PBEsol gives the band of the O-H stretch of OH bonded to Si (2 modes per cell) at the reacting site after the step O-H* + O-Ru(C5H5)* → (O)2Ru* + CpH (earlier: RuCp2 binds at O-H and loses Cp as CpH) on a-SiO2 surface at a coverage of 4.1 OH/nm² (1.5 nm² surface cell) (remark: not checked against measurements; one small patch, and a learned potential made the glass; the product may have lower forms) an infrared band strength per cell for out-of-plane polarisation of 40 km/mol.